NiSi<sub>2</sub>(110) on a Gd<sub>2</sub>O<sub>3</sub>(110) substrate
functional: r2SCAN+rVV10
remark: this method failed a lab check: work of separation
ideal work of separation (W<sub>sep</sub>): 1.43 J/m^2

RuAs<sub>2</sub>(101) on top of PrSF(001)
functional: r2SCAN+rVV10 with HSE06 band edges
remark: 4f levels left out
hole barrier from RuAs<sub>2</sub> into PrSF: 1.63 eV
electron barrier from PrSF into RuAs<sub>2</sub>: 0.55 eV